DFT results

AsCV₂ MAX phase was studied in HSEsol, where its mean atomic volume equals 11.2 Å^3/atom.